First-principles data

Q: What does HSE06 ΔSCF on r2SCAN geometries give for Cd on Ga's site next to interstitial Ga in wurtzite GaN (P63mc) (charge 0, atom: N with 3 Ga at 1.90 Å and 1 Cd at 2.12 Å, 2.1 Å from the defect) (remark: such values missed their lab check)?
A: The N 1s core-level binding energy shift from the defect-free crystal is -0.52 eV.

Task: estimate the HSE06 ΔSCF on r2SCAN+rVV10 geometries result for an N atom (in a molecule with no bond to the surface; bonded to 2 C and Zr; accepting an H bond from O; one of 3 alike) of intact adsorbed ZrCp(NMe2)3 on (101) face of alpha-cristobalite SiO2 carrying 4.9 hydroxyls per square nanometre as single silanols (coverage 0.61 per nm²) (remark: not checked against measurements; at best metastable, as a reacted form is lower).
Answer: N 1s core-level binding-energy shift relative to N bonded to 2 C and Zr in gaseous ZrCp(NMe2)3, averaged over 3 such atoms 0.83 eV